| formula | space group | theory | result |
|---|---|---|---|
| ZrGeTe$_{4}$ | Cmc2$_{1}$ | r2SCAN+rVV10 | quadrupole coupling size (Ge) 55.2 MHz; highest NQR line (Ge) 9.17 MHz |
| TiTaB$_{3}$ | Cmcm | r2SCAN meta-GGA | quadrupole coupling size (Ta) 695 MHz; highest NQR line (Ta) 146 MHz |
| SrYIO$_{6}$ | P$\bar{3}$1c | r2SCAN meta-GGA | quadrupole coupling size (O) 8.64 MHz; highest NQR line (O) 2.59 MHz |
| Pd3Au3Zn2 | P-62m | r2SCAN meta-GGA | quadrupole coupling size (Zn) 9.26 MHz; highest NQR line (Zn) 2.78 MHz |
| Ca$_{2}$Pt$_{7}$GaSi$_{3}$ | I$\bar{4}$m2 | r2SCAN meta-GGA | quadrupole coupling size (Ga) 3.53 MHz; highest NQR line (Ga) 1.77 MHz |
| RbNpSbO$_{6}$ | Imma | r2SCAN+U | quadrupole coupling size (Sb) 75.6 MHz; highest NQR line (Sb) 22.7 MHz |
| K$_{2}$TiTeSe$_{2}$ | Cmcm | r2SCAN+rVV10 | quadrupole coupling size (Ti) 14.0 MHz; highest NQR line (Ti) 2.83 MHz; field gradient Vzz (Te) -2.06 ×10²¹ V/m²; field gradient's asymmetry (Te) 0.54; field gradient Vzz (Se) 4.25 ×10²¹ V/m²; field gradient's asymmetry (Se) 0.99 |
| Li4InSbO6 | C2 | r2SCAN meta-GGA | quadrupole coupling size (Sb) 18.9 MHz; highest NQR line (Sb) 5.12 MHz |
| C$_{10}$H$_{6}$Cl$_{2}$N$_{2}$O$_{2}$ | P2$_{1}$/c | r2SCAN+rVV10 | quadrupole coupling size (N) 3.84 MHz; highest NQR line (N) 2.92 MHz; field gradient Vzz (Cl) 36.8 ×10²¹ V/m²; field gradient's asymmetry (Cl) 0.05; quadrupole coupling size (Cl) 72.6 MHz; highest NQR line (Cl) 36.3 MHz |
| Sc$_{9}$HfAl$_{2}$ | P4/mmm | r2SCAN meta-GGA | quadrupole coupling size (Al) 1.75 MHz; highest NQR line (Al) 0.526 MHz |
| C$_{16}$H$_{18}$ClNO$_{2}$S | P$\bar{1}$ | r2SCAN+rVV10 | quadrupole coupling size (S) 30.4 MHz; highest NQR line (S) 15.4 MHz; field gradient Vzz (Cl) 33.8 ×10²¹ V/m²; field gradient's asymmetry (Cl) 0.03; quadrupole coupling size (Cl) 66.9 MHz; highest NQR line (Cl) 33.4 MHz |
| LiMnAs | P4/nmm | r2SCAN meta-GGA | quadrupole coupling size (Mn) 14.0 MHz; highest NQR line (Mn) 4.21 MHz; field gradient Vzz (As) -1.83 ×10²¹ V/m²; field gradient's asymmetry (As) 0.00; quadrupole coupling size (As) 13.8 MHz; highest NQR line (As) 6.89 MHz |
| Ba2Pt3CuZn4 | P-4m2 | r2SCAN meta-GGA | quadrupole coupling size (Cu) 29.5 MHz; highest NQR line (Cu) 14.7 MHz |
| Y$_{3}$Mg$_{3}$CuAuZn | P$\bar{6}$ | r2SCAN meta-GGA | quadrupole coupling size (Zn) 3.34 MHz; highest NQR line (Zn) 1.00 MHz |
| Cs2Cu3HfF12 | R-3m | r2SCAN+U | quadrupole coupling size (Cu) 119 MHz; highest NQR line (Cu) 59.6 MHz; field gradient Vzz (Hf) 7.42 ×10²¹ V/m²; field gradient's asymmetry (Hf) 0.02; quadrupole coupling size (Hf) 604 MHz; highest NQR line (Hf) 129 MHz |
| Sr3La3MgTe8 | R-3m | r2SCAN+rVV10 | quadrupole coupling size (La) 15.6 MHz; highest NQR line (La) 3.09 MHz; field gradient Vzz (Mg) -0.07 ×10²¹ V/m²; field gradient's asymmetry (Mg) 0.00; quadrupole coupling size (Mg) 0.330 MHz; highest NQR line (Mg) 0.099 MHz |
| BaSrMgAs$_{2}$ | Cmc2$_{1}$ | r2SCAN+rVV10 | quadrupole coupling size (Sr) 31.9 MHz; highest NQR line (Sr) 5.32 MHz; field gradient Vzz (Mg) -0.83 ×10²¹ V/m²; field gradient's asymmetry (Mg) 0.73; quadrupole coupling size (Mg) 3.99 MHz; highest NQR line (Mg) 1.10 MHz |
| Ca$_{2}$MgCu$_{3}$ | P6$_{3}$/mmc | r2SCAN meta-GGA | quadrupole coupling size (Mg) 2.91 MHz; highest NQR line (Mg) 0.873 MHz; field gradient Vzz (Cu) 2.60 ×10²¹ V/m²; field gradient's asymmetry (Cu) 0.92; quadrupole coupling size (Cu) 13.8 MHz; highest NQR line (Cu) 7.83 MHz |
| BaCaCuSi3 | Fmmm | r2SCAN meta-GGA | quadrupole coupling size (Ca) 0.623 MHz; highest NQR line (Ca) 0.133 MHz; field gradient Vzz (Cu) 5.99 ×10²¹ V/m²; field gradient's asymmetry (Cu) 0.04; quadrupole coupling size (Cu) 31.9 MHz; highest NQR line (Cu) 15.9 MHz |
| MnAuInTe$_{3}$ | Cmcm | r2SCAN+rVV10 | quadrupole coupling size (In) 306 MHz; highest NQR line (In) 50.9 MHz |
| Cs$_{2}$ThCl$_{4}$F$_{2}$ | C2/m | r2SCAN+rVV10 | quadrupole coupling size (Th) 3266 MHz; highest NQR line (Th) 972 MHz; field gradient Vzz (Cl) 2.79 ×10²¹ V/m²; field gradient's asymmetry (Cl) 0.89; quadrupole coupling size (Cl) 5.51 MHz; highest NQR line (Cl) 3.09 MHz |
| LuAg$_{3}$Cl$_{6}$ | R$\bar{3}$ | r2SCAN+rVV10 | quadrupole coupling size (Cl) 8.82 MHz; highest NQR line (Cl) 5.04 MHz |
| Bi$_{2}$MgTiO$_{6}$ (bismuth magnesium titanate) | R3 | r2SCAN meta-GGA | quadrupole coupling size (Ti) 15.6 MHz; highest NQR line (Ti) 3.34 MHz |
| Ca2MgSi2O7 | P-421m | r2SCAN meta-GGA | quadrupole coupling size (Mg) 2.21 MHz; highest NQR line (Mg) 0.663 MHz; field gradient Vzz (Si) 3.81 ×10²¹ V/m²; field gradient's asymmetry (Si) 0.75 |